r2SCAN meta-GGA predicts that an As_O center in Ba2 La1 O6 Ru1 (space group R3̄) (1 out of 18) (remark: not the ground state) has a total spin moment per cell of 8 μB and a largest on-site spin moment of 1.712 μB.
DFT (PBEsol) predicts that the (112̄0) face of Cd2 Hg1 S3 (space group P3m1) (8.3-Å-thick slab) has an E_vac − E_CBM of 4.54 eV.
r2SCAN+D3(BJ)-ATM gives the (010) face of Hf1 Sb1 Ti2 (space group Cmcm) (10.0-Å-thick slab) a density of states N(E) averaged over approximately E_F ± 0.2 eV of 0.995 states/eV per atom.
SOGGA11 gives a neutral V_N center (site 1 of 2) in Hf2 Mo3 N6 Ti1 (space group P1) (36-site supercell) a density of states N(E) averaged over approximately E_F ± 0.4 eV of 0.359 states/eV per atom.
DFT (PBEsol) predicts that the (112̄0) face of In1 O3 Sc1 (space group P6₃/mmc) (3.4-Å-thick slab) has an ionization potential of 5.93 eV.
r2SCAN-L predicts that the (001) surface of Sc2SbSe (space group Pnma) (20.2 Å film) (remark: doubtful: it includes the strain energy of another functional's geometry) has a surface energy per unit area of 1.29 J m-2.
r2SCAN meta-GGA gives SnGeSe4 (space group P-42c) an average volume per atom of 29.5 A^3/atom.
HSE06 hybrid DFT predicts that the (101̄0) face of Ir1 O6 Ru2 (space group P3̄m1) (11.9-Å-thick slab) has an ionization potential of 6.20 eV.
r2SCAN meta-GGA gives a Cd_Al center (site 4 of 5) in Ag1 Al7 Ca2 (space group C222) (1 out of 21) (remark: doubtful: it includes the strain energy of another functional's geometry) an energy of substitution of 0.07 eV.
DFT (PBEsol) predicts that a Fe_Co center in L12 VCo₃ (1 out of 24) has a density of states N(E) averaged over approximately E_F ± 0.4 eV of 1.019 states/eV per atom, a degree of spin polarisation around E_F of -1.98 %, a total spin moment per cell of 0.661 μB and a largest on-site spin moment of 0.448 μB.
HSE06 hybrid DFT gives a (110)-oriented film of La4 Mg3 Sc1 (around 11 angstroms thick, outermost lanthanum swapped out for yttrium) a workfunction of 3.22 eV.
DFT-LDA predicts that a Si_Al center (site 1 of 3) in Al5 Cu1 (space group P4/mmm) (1 out of 20) has a density of states N(E) averaged over approximately E_F ± 0.4 eV of 0.362 states/eV per atom.
PBEsol+DMFT predicts that N1 V6 Zn2 (space group P4/mmm) has a largest long-lived d-shell local moment in the paramagnetic state of 0.413 μB, a largest equal-time local magnetic moment of any d shell of 1.957 μB and a quasiparticle mass renormalization of 1.449.
HSE06 hybrid DFT gives the (110) face of S3 Se1 Sn1 W1 (space group Imm2) (15.3-Å-thick slab) a density of states N(E) averaged over approximately E_F ± 0.2 eV of 0.178 states/eV per atom.
rev-vdW-DF2 gives a neutral Sn_Se center (next to 1 Ca and 5 Sn) in Ca1 Se4 Sn3 (space group Cmmm) (pure-element reservoirs, 32-atom supercell) (remark: doubtful: it includes the strain energy of another functional's geometry) a formation enthalpy of 2.46 eV.
BLYP gives MgPt4Ni2Pd2 (space group Imm2) (remark: doubtful: it includes the strain energy of another functional's geometry) a formation energy from the elements of -0.17 eV/atom.
rVV10 predicts that tetradymite-type Bi₂Te₂Se (space group R3̄m) has a calculated occupied-unoccupied gap of 0.075 eV.
rVV10 gives a neutral V_Sn center (site 4 of 5) in Mg3 O8 Sn5 (space group Pm) (pure-element reservoirs, 32-atom supercell) a formation enthalpy of 2.14 eV.
mBEEF predicts that the (110) face of Ir2 Mg1 Sc3 (space group P4/mmm) (8.8-Å-thick slab) (remark: doubtful: it includes the strain energy of another functional's geometry) has a surface energy per unit area of 1.44 J m-2.
r2SCAN+rVV10 gives a Fe_Mn center in Ge2 Mn1 Se4 (space group R3̄m) (1 out of 4) a density of states N(E) averaged over approximately E_F ± 0.4 eV of 0.344 states/eV per atom, a degree of spin polarisation around E_F of 29.99 %, a total spin moment per cell of 14.26 μB and a largest on-site spin moment of 3.939 μB.
HSE03 predicts that a (112̄0)-oriented film of nickel trifluoride (NiF₃) (roughly 10 angstroms thick) has a net magnetization of 0.25 Bohr magnetons per atom.
DFT (PBEsol) gives an Ir_Cu center in C16 Al₂Cu (25% Ir-doped) a density of states N(E) averaged over approximately E_F ± 0.4 eV of 0.383 states/eV per atom.
vdW-DF3-opt2 gives the (110) face of Bi3 Cu1 O6 (space group P2/m) (9.5-Å-thick slab) a calculated E_g^dir of 0.361 eV.
r2SCAN meta-GGA gives Co4 Mn1 Ti3 (space group Im3̄m) an average volume per atom of 12.9 A^3/atom.
HSE06 hybrid DFT predicts that SrZn3Ga2 (space group P6/mmm) has a density of states N(E) averaged over approximately E_F ± 0.4 eV of 0.272 states/eV per atom.
r2SCAN meta-GGA gives a Nb_W center (site 1 of 3) in Mo1 Ta3 W3 (space group Cm) (1 out of 12) a lattice constant a of 4.604 angstrom, a cell parameter along the b axis of 3.215 angstrom, a cell parameter along the c axis of 15.97 angstrom, an average distance from the dopant site to its 14 nearest neighbors of 2.966 angstrom and a relative change in volume per atom of 0.425 %.
HISS predicts that the (100) face of Cu1 Gd1 O3 (space group Pnma) (6.2-Å-thick slab) has a largest on-site spin moment of 6.927 μB.
vdW-DF-cx gives the (101) face of Cs1 Cu1 F3 (space group P4/mbm) (11.7-Å-thick slab) a net magnetization of 0.00 Bohr magnetons per atom.
PET-OMat-S (machine-learned potential) predicts that the (110) face of full-Heusler TiMn₂Al (4.2-Å-thick slab) has a surface energy per unit area of 1.93 J m-2.
PET-OMAD-S (machine-learned potential) predicts that Cu1 In4 Pt2 (space group R3̄m) (remark: without LO-TO splitting) has a highest Γ-point phonon frequency of 218 cm⁻¹.
r2SCAN meta-GGA gives a (100) film of Zr2PdNi2 (about 10 Å thick (on the ordered crystal's own axes), with Au for the outermost Ni) a density of states N(E) averaged over approximately E_F ± 0.2 eV of 0.716 states/eV per atom.
r2SCAN meta-GGA gives Al1 O1 Ti2 (space group P6₃/mmc) a density of states N(E) averaged over approximately E_F ± 0.4 eV of 0.575 states/eV per atom.